r2SCAN+rVV10 predicts that an isolated slab with 8 metal-atom layers built from bulk P21/c HfO2 in the (111) orientation (lattice relaxed parallel to the surface, original as-cut areas, both faces bare) (remark: not checked against measurements) has an average cation Bader charge in cation layer 1 from the surface (averaged over both surfaces) of 2.62 e, an average cation Bader charge in cation layer 2 from the surface (averaged over both surfaces) of 2.65 e, an average cation Bader charge in cation layer 3 from the surface (averaged over both surfaces) of 2.65 e and an average cation Bader charge in cation layer 4 from the surface (averaged over both surfaces) of 2.65 e.
PBEsol at r2SCAN's lattice gives the H-Hf pair (H_i–Hf_Al) in corundum (Al2O3) (charge -2, C1 symmetry, local vibrational mode: the 2nd highest of 3) a harmonic wavenumber ν̃ of 1709 cm^-1.
r2SCAN meta-GGA predicts that an O atom (bonded to 3 In and 1 Zn; 3.87 Å from the defect) at interstitial H (charge -1; as a hydroxyl; nearest metals In at 2.6 Å, In at 2.6 Å, Zn at 2.7 Å, In at 2.7 Å and Zn at 2.7 Å) in a-In-Zn-O (cation ratio In:Zn = 1:1) (remark: such values missed their lab check; a learned potential made the glass; the structure isn't a minimum in HSE06; it may ionize in a larger cell; metals trap two of the electrons, and in HSE06 such forms are almost never as stable as charge +1; includes a lasting rearrangement of the glass) has a ¹⁷O quadrupole coupling C_Q (eQV_zz/h) of 1.46 MHz and a quadrupolar asymmetry parameter ηQ of 0.81.
HSE06 on r2SCAN geometries gives an In atom (bonded to 6 O at 2.12 to 2.27 Å) in a-In–Ga–Zn–O with cation ratio In:Ga:Zn = 3:1:1 (defect-free, melt-quenched sample 2) (remark: such values missed their lab check, which had only other elements; a learned potential made the glass) a ¹¹⁵In quadrupolar coupling constant C_Q of -136 MHz.
LAK on r2SCAN geometries predicts that an In atom (bonded to 5 O at 2.04 to 2.26 Å) in amorphous In-Zn oxide (In:Zn = 1:2) (defect-free, quenched sample 1) (remark: such values missed their lab check, which had only other elements; a learned potential made the glass) has a ¹¹⁵In quadrupolar coupling constant C_Q of -234 MHz.
PBEsol ΔSCF on r2SCAN+rVV10 geometries gives a Hf atom (bonded to 4 O, and to O of the surface) of intact adsorbed Hf(OMe)4 on amorphous SiO2 with 4.1 Si-CH3 per nm² (coverage 0.69 per nm²) (remark: its lab check passed, but had no case like this; one small patch, and a learned potential made the glass; its calibration, in a metal, may not carry over; less sure for a transition metal in a compound) a Hf 4f7/2 core ionization energy (relative to the vacuum level of the surface with no adsorbate, calibrated using one experimental peak) of 21.07 eV.
r2SCAN on r2SCAN+rVV10 geometries gives an unsupported (101) nanosheet comprising 5 cationic layers of t-ZrO2 (P42/nmc) (H2O adsorbed on both surfaces at 4 per 45 Å² each, indexed to lattice parameters 3.6, 3.6 and 5.2 Å) (remark: not checked against measurements; sensitive to the arrangement of H) a magnitude of the vacuum-level offset between the two faces of 0.00 eV.
transition-state theory on rev-vdW-DF2//r2SCAN+rVV10 predicts that the reaction Mo(CO)6 → Mo(CO)5* + CO on amorphous InGaZnO4 surface with an OH density of 6.9 nm⁻² (A = 1.16 nm², P = 10 Pa) (remark: this method missed its lab check on sticking probabilities; one patch of a glass that a learned potential made; the slab has a lower form) has a base-10 logarithm of the per-site net rate in s⁻¹ at 150 °C, assuming no competing reactions of -7.6, a base-10 logarithm of the per-site net rate in s⁻¹ at 250 °C, assuming no competing reactions of -6.2, a base-10 logarithm of the per-site net rate in s⁻¹ at 350 °C, assuming no competing reactions of -5.2 and a base-10 logarithm of the per-site net rate in s⁻¹ at 450 °C, assuming no competing reactions of -4.5.